crystal & space group & theory & formation energy referenced to the P-1 phases of Y4Zr3O12 and Y4Hf3O12 [meV/atom] \\
\hline
triclinic Y4Hf2ZrO12 & No. 1 & GGA-PBEsol & -1.439 \\